Simulation summary

At the PET-OMat-S (machine-learned potential) level, Al3AsSb2 (I-4m2) shows an enthalpy of formation of -0.2 eV per atom. According to PBEsol, tetragonal titanium tantalum niobium nitride (TiTa2NbN4) (I-4m2, #119) has an enthalpy of formation of -1.3 eV per atom.